Computed values

Crystal & Space group & Method & Co quadrupolar coupling magnitude [MHz] & Highest nuclear quadrupole resonance frequency of cobalt [MHz] \\
\hline
orthorhombic CaCo$_{2}$B$_{6}$ & Immm & r²SCAN & 26.4 & 5.43 \\